Computed values

S3 Se1 Sr5 Te1 in Cm; AM05 (remark: doubtful: it includes the strain energy of another functional's geometry); energy of mixing from Sr5Se4Te and Sr5S4Te in the I4/m structure 3.089 meV/atom